1. Si3N4(0001) (β phase, NH2: 6.0 nm⁻², NH: 6.0 nm⁻²), C atom (in a molecule with no bond to the surface; bonded to 3 H and N; one of 4 alike) of intact adsorbed W(NtBu)2(NMe2)2, coverage 0.67 per nm²: r2SCAN+rVV10 minimum C–H bond length 1.09 angstrom, maximum bond distance r_max(C–H) 1.10 angstrom, d(C–N) 1.45 angstrom, Δz above the uppermost heavy atom of the adsorbate-free surface 2.8 angstrom
2. hydroxylated monoclinic ZrO2(001) surface (7.5 bridging OH/nm²), C atom (in C4H10AlO; bonded to 3 H and Al) of the adsorbed product of the step O-H* + AlMe2(OiPr) → O-AlMe(OiPr)* + CH4, coverage 0.93 per nm²: r2SCAN+rVV10 (remark: the product may have lower forms) minimum C–H bond length 1.09 angstrom, maximum bond distance r_max(C–H) 1.10 angstrom, d(C–Al) 1.97 angstrom, Δz above the uppermost heavy atom of the adsorbate-free surface 2.5 angstrom
3. amorphous SiO2 with 4.1 F per nm², C atom (bonded to 2 H, C and P) of intact adsorbed BuPO3H2, coverage 0.69 per nm²: r2SCAN+rVV10 (remark: one small patch, and a learned potential made the glass; the surface is metastable, as it has a lower form) minimum C–H bond length 1.09 angstrom, maximum bond distance r_max(C–H) 1.10 angstrom, d_C-C 1.53 angstrom, d(C–P) 1.78 angstrom, Δz above the uppermost heavy atom of the adsorbate-free surface 0.0 angstrom
4. hydroxylated α-Al2O3 (0001) facet with bridge-bonded OH at a surface concentration of 15.3/nm², C atom (in a molecule with no bond to the surface; bonded to 3 H and C) of intact adsorbed butanal, coverage 0.73 per nm²: r2SCAN+rVV10 minimum C–H bond length 1.09 angstrom, maximum bond distance r_max(C–H) 1.10 angstrom, d_C-C 1.52 angstrom, Δz above the uppermost heavy atom of the adsorbate-free surface 3.3 angstrom